Computed values

trigonal AgCoIrF$_{6}$ (silver cobalt iridium fluoride) [#163] was studied in r2SCAN+U, where its unsigned on-site spin magnetic moment (Co, w/ SOC) equals 2.65 μB. Within r2SCAN+U, tetragonal UPu$_{4}$O$_{10}$ (uranium plutonium oxide) [#87] is found to have an unsigned on-site spin magnetic moment (U, w/ SOC) of 1.39 μB, an unsigned on-site spin magnetic moment (Pu, w/ SOC) of 3.55 μB and a total spin magnetization with SOC of 17.26 μB per formula unit. tetragonal Fe$_{2}$IrSi (iron iridium silicide) [#99] was studied in r2SCAN, where its unsigned on-site spin magnetic moment (Ir, w/ SOC) equals 0.20 μB and its total spin magnetization with SOC equals 5.01 μB per formula unit. tetragonal Y$_{5}$Zn$_{2}$Te (yttrium zinc telluride) [#140] was studied in r2SCAN, where its unsigned on-site spin magnetic moment (Y, w/ SOC) equals 0.12 μB and its total spin magnetization with SOC equals 1.35 μB per formula unit. Within r2SCAN, cubic Ba$_{2}$AmIrO$_{6}$ (barium americium iridium oxide) [#225] is found to have an unsigned on-site spin magnetic moment (Am, w/ SOC) of 4.60 μB, an unsigned on-site spin magnetic moment (Ir, w/ SOC) of 0.51 μB and a total spin magnetization with SOC of 3.98 μB per formula unit. Within r2SCAN+U, trigonal CeCrSbO$_{6}$ [#163] is found to have an unsigned on-site spin magnetic moment (Cr, w/ SOC) of 2.40 μB. tetragonal Ce-Pt-Cd compound Ce$_{2}$Pt$_{2}$Cd [#127] was studied in r2SCAN, where its unsigned on-site spin magnetic moment (Ce, w/ SOC) equals 0.80 μB. tetragonal Hf$_{2}$VSi$_{2}$ (hafnium vanadium silicide) [#127] was studied in r2SCAN, where its unsigned on-site spin magnetic moment (V, w/ SOC) equals 1.06 μB. Within r2SCAN+rVV10, monoclinic TlUSe$_{3}$ (thallium uranium selenide) [#12] is found to have an unsigned on-site spin magnetic moment (U, w/ SOC) of 1.18 μB. Within r2SCAN+U+rVV10, trigonal TlCrGe$_{2}$Br$_{8}$ [#147] is found to have an unsigned on-site spin magnetic moment (Cr, w/ SOC) of 2.88 μB and a total spin magnetization with SOC of 3.00 μB per formula unit. Within r2SCAN+rVV10, triclinic PuH$_{2}$Cl$_{8}$ [#2] is found to have an unsigned on-site spin magnetic moment (Pu, w/ SOC) of 2.48 μB and a total spin magnetization with SOC of 1.91 μB per formula unit. Within r2SCAN+rVV10, triclinic AuTa$_{2}$F$_{12}$ (gold tantalum fluoride) [#2] is found to have an unsigned on-site spin magnetic moment (Au, w/ SOC) of 0.59 μB and a total spin magnetization with SOC of 0.96 μB per formula unit. Within r2SCAN, tetragonal Ni-Pt-Cu compound Ni$_{4}$PtCu$_{4}$ [#139] is found to have an unsigned on-site spin magnetic moment (Ni, w/ SOC) of 0.49 μB. Within r2SCAN+U+rVV10, TlCuMn2Cl6 [C2/c] is found to have an unsigned on-site spin magnetic moment (Mn, w/ SOC) of 4.31 μB. Within r2SCAN, orthorhombic TlZnPdF$_{6}$ (thallium zinc palladium fluoride) [#74] is found to have an unsigned on-site spin magnetic moment (Pd, w/ SOC) of 0.53 μB. Within r2SCAN+rVV10, monoclinic Tl$_{3}$ScPu$_{2}$Se$_{6}$ (thallium scandium plutonium selenide) [#12] is found to have an unsigned on-site spin magnetic moment (Pu, w/ SOC) of 4.63 μB. K3Ca2UTe6 [C2/m] was studied in r2SCAN+rVV10, where its unsigned on-site spin magnetic moment (U, w/ SOC) equals 1.52 μB. Within r2SCAN+U, orthorhombic BiCuNiO$_{4}$ (bismuth copper nickel oxide) [#74] is found to have an unsigned on-site spin magnetic moment (Ni, w/ SOC) of 1.68 μB. monoclinic Cu$_{3}$Mn$_{3}$Te$_{2}$O$_{16}$ [#8] was studied in r2SCAN+U, where its unsigned on-site spin magnetic moment (Mn, w/ SOC) equals 2.63 μB and its total spin magnetization with SOC equals 2.00 μB per formula unit. Within r2SCAN, rhombohedral Li$_{2}$GdIO$_{6}$ [#148] is found to have an unsigned on-site spin magnetic moment (Gd, w/ SOC) of 6.83 μB and a total spin magnetization with SOC of 6.97 μB per formula unit. Within r2SCAN+U, Tl2PuTa3O12 [R-3m] is found to have an unsigned on-site spin magnetic moment (Pu, w/ SOC) of 1.14 μB. Within r2SCAN+rVV10, Ba2CuUS5 [Cmc21] is found to have an unsigned on-site spin magnetic moment (U, w/ SOC) of 1.10 μB. rhombohedral K$_{3}$Ce$_{3}$PuO$_{8}$ (potassium cerium plutonium oxide) [#166] was studied in r2SCAN+U, where its unsigned on-site spin magnetic moment (Ce, w/ SOC) equals 0.92 μB and its unsigned on-site spin magnetic moment (Pu, w/ SOC) equals 3.43 μB. monoclinic FrFeP (francium iron phosphide) [#12] was studied in r2SCAN+rVV10, where its unsigned on-site spin magnetic moment (Fe, w/ SOC) equals 2.67 μB. orthorhombic Ni-Pd-Pt compound NiPd$_{4}$Pt$_{2}$ [#65] was studied in r2SCAN, where its unsigned on-site spin magnetic moment (Ni, w/ SOC) equals 1.10 μB, its unsigned on-site spin magnetic moment (Pt, w/ SOC) equals 0.09 μB and its total spin magnetization with SOC equals 2.14 μB per formula unit. Within r2SCAN, Th4PaO10 [I4/m] is found to have an unsigned on-site spin magnetic moment (Pa, w/ SOC) of 0.67 μB and a total spin magnetization with SOC of 0.91 μB per formula unit. Within r2SCAN+rVV10, orthorhombic Zr-Ti-Bi compound Zr$_{3}$TiBi$_{4}$ [#59] is found to have an unsigned on-site spin magnetic moment (Ti, w/ SOC) of 0.91 μB. trigonal FeGaIrO$_{6}$ (iron gallium iridium oxide) [#163] was studied in r2SCAN+U, where its unsigned on-site spin magnetic moment (Fe, w/ SOC) equals 4.00 μB and its unsigned on-site spin magnetic moment (Ir, w/ SOC) equals 0.89 μB. Within r2SCAN, cubic Ra$_{2}$YOsO$_{6}$ (radium yttrium osmium oxide) [#225] is found to have an unsigned on-site spin magnetic moment (Os, w/ SOC) of 1.30 μB. Within r2SCAN, tetragonal PuOSe [#129] is found to have an unsigned on-site spin magnetic moment (Pu, w/ SOC) of 3.58 μB. orthorhombic Fe-Pt compound FePt$_{2}$ [#63] was studied in r2SCAN, where its unsigned on-site spin magnetic moment (Fe, w/ SOC) equals 3.42 μB, its unsigned on-site spin magnetic moment (Pt, w/ SOC) equals 0.38 μB and its total spin magnetization with SOC equals 4.05 μB per formula unit. Within r2SCAN, tetragonal Hf-Co-Ni compound Hf$_{4}$CoNi [#97] is found to have an unsigned on-site spin magnetic moment (Co, w/ SOC) of 0.83 μB and a total spin magnetization with SOC of 1.08 μB per formula unit.